DFT results

r2SCAN gives GaPd$_4$Y$_2$Si$_3$ (P$\bar{4}$m2, No. 115) an EFG tensor eigenvalue V$_{zz}$ for Y of 3.04 ×10²¹ V/m², an Y quadrupolar asymmetry parameter η$_Q$ of 0.39, an EFG tensor eigenvalue V$_{zz}$ for Ga of -5.09 ×10²¹ V/m², a Ga quadrupolar asymmetry parameter η$_Q$ of 0.00, a magnitude of the Ga quadrupole coupling constant of 21.1 MHz and a highest zero-field quadrupole resonance frequency of the Ga nuclei of 10.5 MHz.
r2SCAN predicts that Hg$_2$LiK$_3$F$_9$ (P$\bar{3}$m1, No. 164) has an EFG tensor eigenvalue V$_{zz}$ for Li of -0.01 ×10²¹ V/m².
r2SCAN predicts that Na4MgTeO6 (C2) has an EFG tensor eigenvalue V$_{zz}$ for Mg of 0.83 ×10²¹ V/m², a Mg quadrupolar asymmetry parameter η$_Q$ of 0.18, a magnitude of the Mg quadrupole coupling constant of 4.01 MHz, a highest zero-field quadrupole resonance frequency of the Mg nuclei of 1.19 MHz, an EFG tensor eigenvalue V$_{zz}$ for Te of -2.24 ×10²¹ V/m² and a Te quadrupolar asymmetry parameter η$_Q$ of 0.13.
r2SCAN+rVV10 gives Sc$_2$PoS$_2$ (Immm, No. 71) an EFG tensor eigenvalue V$_{zz}$ for Sc of 1.04 ×10²¹ V/m², a Sc quadrupolar asymmetry parameter η$_Q$ of 0.90, a magnitude of the Sc quadrupole coupling constant of 5.54 MHz, a highest zero-field quadrupole resonance frequency of the Sc nuclei of 1.08 MHz, an EFG tensor eigenvalue V$_{zz}$ for Po of -13.3 ×10²¹ V/m² and a Po quadrupolar asymmetry parameter η$_Q$ of 0.47.
r2SCAN gives Sr4Pt3Cu (Pmm2) an EFG tensor eigenvalue V$_{zz}$ for Cu of 4.54 ×10²¹ V/m², a Cu quadrupolar asymmetry parameter η$_Q$ of 0.90, a magnitude of the Cu quadrupole coupling constant of 24.2 MHz and a highest zero-field quadrupole resonance frequency of the Cu nuclei of 13.6 MHz.
r2SCAN+rVV10 gives ReWScO$_8$ (P3m1, No. 156) an EFG tensor eigenvalue V$_{zz}$ for Sc of 1.34 ×10²¹ V/m², a Sc quadrupolar asymmetry parameter η$_Q$ of 0.00, a magnitude of the Sc quadrupole coupling constant of 7.13 MHz, a highest zero-field quadrupole resonance frequency of the Sc nuclei of 1.53 MHz, an EFG tensor eigenvalue V$_{zz}$ for W of 4.09 ×10²¹ V/m² and a W quadrupolar asymmetry parameter η$_Q$ of 0.00.
r2SCAN predicts that CuPtIrMg$_3$Y$_3$ (P$\bar{6}$, No. 174) has an EFG tensor eigenvalue V$_{zz}$ for Y of 4.97 ×10²¹ V/m², an Y quadrupolar asymmetry parameter η$_Q$ of 0.61, an EFG tensor eigenvalue V$_{zz}$ for Mg of -0.50 ×10²¹ V/m², a Mg quadrupolar asymmetry parameter η$_Q$ of 0.06, a magnitude of the Mg quadrupole coupling constant of 2.41 MHz and a highest zero-field quadrupole resonance frequency of the Mg nuclei of 0.721 MHz.
r2SCAN+rVV10 gives TmHI$_2$ (R3m, No. 160) an EFG tensor eigenvalue V$_{zz}$ for H of -0.38 ×10²¹ V/m², a H quadrupolar asymmetry parameter η$_Q$ of 0.00, a magnitude of the H quadrupole coupling constant of 0.026 MHz and a highest zero-field quadrupole resonance frequency of the H nuclei of 0.020 MHz.
r2SCAN+U gives TiCaF$_5$ (P2$_1$/c, No. 14) an EFG tensor eigenvalue V$_{zz}$ for Ca of -2.26 ×10²¹ V/m², a Ca quadrupolar asymmetry parameter η$_Q$ of 0.59, a magnitude of the Ca quadrupole coupling constant of 2.23 MHz, a highest zero-field quadrupole resonance frequency of the Ca nuclei of 0.461 MHz, an EFG tensor eigenvalue V$_{zz}$ for Ti of 6.94 ×10²¹ V/m² and a Ti quadrupolar asymmetry parameter η$_Q$ of 0.83.
r2SCAN predicts that PdIrBa$_2$Ge (P4/nmm, No. 129) has an EFG tensor eigenvalue V$_{zz}$ for Pd of 1.50 ×10²¹ V/m², a Pd quadrupolar asymmetry parameter η$_Q$ of 0.00, a magnitude of the Pd quadrupole coupling constant of 24.0 MHz, a highest zero-field quadrupole resonance frequency of the Pd nuclei of 7.19 MHz, an EFG tensor eigenvalue V$_{zz}$ for Ge of -1.70 ×10²¹ V/m² and a Ge quadrupolar asymmetry parameter η$_Q$ of 0.00.
r2SCAN gives NiTi$_3$Zr$_3$As$_2$ (P$\bar{6}$2m, No. 189) an EFG tensor eigenvalue V$_{zz}$ for As of -2.34 ×10²¹ V/m², an As quadrupolar asymmetry parameter η$_Q$ of 0.00, a magnitude of the As quadrupole coupling constant of 17.6 MHz and a highest zero-field quadrupole resonance frequency of the As nuclei of 8.81 MHz.
r2SCAN+rVV10 gives Rb2Tl2PbCl6 (C2/m) an EFG tensor eigenvalue V$_{zz}$ for Pb of -1.48 ×10²¹ V/m² and a Pb quadrupolar asymmetry parameter η$_Q$ of 0.54.
r2SCAN gives wurtzite cadmium monoxide an EFG tensor eigenvalue V$_{zz}$ for Cd of 3.07 ×10²¹ V/m², a Cd quadrupolar asymmetry parameter η$_Q$ of 0.00, an EFG tensor eigenvalue V$_{zz}$ for O of -1.07 ×10²¹ V/m², an O quadrupolar asymmetry parameter η$_Q$ of 0.00, a magnitude of the O quadrupole coupling constant of 0.662 MHz and a highest zero-field quadrupole resonance frequency of the O nuclei of 0.199 MHz.
r2SCAN predicts that Sr2AgIn3Sn4 (P-4m2) has an EFG tensor eigenvalue V$_{zz}$ for Sr of -0.81 ×10²¹ V/m², a Sr quadrupolar asymmetry parameter η$_Q$ of 0.71, a magnitude of the Sr quadrupole coupling constant of 6.01 MHz, a highest zero-field quadrupole resonance frequency of the Sr nuclei of 0.959 MHz, an EFG tensor eigenvalue V$_{zz}$ for Ag of -2.29 ×10²¹ V/m² and an Ag quadrupolar asymmetry parameter η$_Q$ of 0.00.
r2SCAN gives Ti5CoNi4 (P4/mmm) an EFG tensor eigenvalue V$_{zz}$ for Co of -0.20 ×10²¹ V/m², a Co quadrupolar asymmetry parameter η$_Q$ of 0.00, a magnitude of the Co quadrupole coupling constant of 2.04 MHz and a highest zero-field quadrupole resonance frequency of the Co nuclei of 0.436 MHz.
r2SCAN gives Zr6MoSb2 (P-62m) an EFG tensor eigenvalue V$_{zz}$ for Mo of 3.33 ×10²¹ V/m², a Mo quadrupolar asymmetry parameter η$_Q$ of 0.00, a magnitude of the Mo quadrupole coupling constant of 1.77 MHz, a highest zero-field quadrupole resonance frequency of the Mo nuclei of 0.532 MHz, an EFG tensor eigenvalue V$_{zz}$ for Sb of 0.90 ×10²¹ V/m² and a Sb quadrupolar asymmetry parameter η$_Q$ of 0.00.
r2SCAN predicts that CsTl2BiF6 (P21/c) has an EFG tensor eigenvalue V$_{zz}$ for Bi of 9.57 ×10²¹ V/m², a Bi quadrupolar asymmetry parameter η$_Q$ of 0.82, a magnitude of the Bi quadrupole coupling constant of 97.7 MHz and a highest zero-field quadrupole resonance frequency of the Bi nuclei of 15.4 MHz.
r2SCAN gives VRuBaO$_6$ (P312, No. 149) an EFG tensor eigenvalue V$_{zz}$ for Ba of -9.79 ×10²¹ V/m², a Ba quadrupolar asymmetry parameter η$_Q$ of 0.02, a magnitude of the Ba quadrupole coupling constant of 55.9 MHz, a highest zero-field quadrupole resonance frequency of the Ba nuclei of 27.9 MHz, an EFG tensor eigenvalue V$_{zz}$ for Ru of 1.44 ×10²¹ V/m² and a Ru quadrupolar asymmetry parameter η$_Q$ of 0.05.
r2SCAN predicts that AlMg$_2$Sr (Cmcm, No. 63) has an EFG tensor eigenvalue V$_{zz}$ for Sr of 4.67 ×10²¹ V/m², a Sr quadrupolar asymmetry parameter η$_Q$ of 0.68, a magnitude of the Sr quadrupole coupling constant of 34.4 MHz, a highest zero-field quadrupole resonance frequency of the Sr nuclei of 5.52 MHz, an EFG tensor eigenvalue V$_{zz}$ for Mg of 0.57 ×10²¹ V/m² and a Mg quadrupolar asymmetry parameter η$_Q$ of 0.29.
r2SCAN predicts that ZrTiO4 (P21212) has an EFG tensor eigenvalue V$_{zz}$ for Zr of 4.85 ×10²¹ V/m², a Zr quadrupolar asymmetry parameter η$_Q$ of 0.91, a magnitude of the Zr quadrupole coupling constant of 20.6 MHz, a highest zero-field quadrupole resonance frequency of the Zr nuclei of 5.54 MHz, an EFG tensor eigenvalue V$_{zz}$ for Ti of -4.65 ×10²¹ V/m² and a Ti quadrupolar asymmetry parameter η$_Q$ of 0.10.
r2SCAN+rVV10 gives Hf3Te2 (I4/mmm) an EFG tensor eigenvalue V$_{zz}$ for Te of 8.84 ×10²¹ V/m² and a Te quadrupolar asymmetry parameter η$_Q$ of 0.00.
r2SCAN+rVV10 gives GeSeBr (C2/m) an EFG tensor eigenvalue V$_{zz}$ for Ge of -5.58 ×10²¹ V/m², a Ge quadrupolar asymmetry parameter η$_Q$ of 0.49, a magnitude of the Ge quadrupole coupling constant of 26.4 MHz, a highest zero-field quadrupole resonance frequency of the Ge nuclei of 4.32 MHz, an EFG tensor eigenvalue V$_{zz}$ for Se of -43.1 ×10²¹ V/m² and a Se quadrupolar asymmetry parameter η$_Q$ of 0.37.
r2SCAN predicts that MgP$_2$ (P4$_3$2$_1$2, No. 96) has an EFG tensor eigenvalue V$_{zz}$ for Mg of -0.64 ×10²¹ V/m², a Mg quadrupolar asymmetry parameter η$_Q$ of 0.44, a magnitude of the Mg quadrupole coupling constant of 3.08 MHz and a highest zero-field quadrupole resonance frequency of the Mg nuclei of 0.891 MHz.
r2SCAN predicts that AlCr$_3$ (Pm$\bar{3}$n, No. 223) has an EFG tensor eigenvalue V$_{zz}$ for Cr of 0.62 ×10²¹ V/m², a Cr quadrupolar asymmetry parameter η$_Q$ of 0.75, a magnitude of the Cr quadrupole coupling constant of 2.27 MHz, a highest zero-field quadrupole resonance frequency of the Cr nuclei of 1.23 MHz, an EFG tensor eigenvalue V$_{zz}$ for Al of 0.77 ×10²¹ V/m² and an Al quadrupolar asymmetry parameter η$_Q$ of 0.00.